Cd4Se3Te (R-3m) by LDA -> density of states N(E) averaged over approximately EF ± 0.2 eV 0.258 states/eV per atom